DFT results

Formula & System & Theory & Remark & Energy of the transition state relative to the neutral passivated site alone and HF in the gas [eV] \\
\hline
silicon dangling bond with two Si neighbors and one O neighbor, near the interface between Si(001) and HfSiO4 & 0.6 Å into the Si from interface 2, the lower (001) face of Si against HfSiO4, total charge 0, reaction: Si-H + HF → Si-F + H2 & HSE06 & one path at one site in one model; an end point may not be fully relaxed; more than one step, with one saddle converged; HSE06 and r2SCAN have different tops; not checked against measurements & 0.84 \\
germanium dangling bond with two Ge neighbors and one O neighbor, near the interface between Ge(001) and HfO2 & 0.4 Å into the Ge from interface 2, the lower (001) face of Ge against HfO2, total charge 0, reaction: among the atoms of Ge-H + HF, a step that breaks Ge-H, O-Hf, Hf-O, O-H and Hf-F and forms Ge-F, Hf-O and H-H & HSE06 & one path at one site in one model; a more direct path may be much lower; an end point may not be fully relaxed; may include a change elsewhere in the stack; more than one step, with one saddle converged; not checked against measurements & 0.50 \\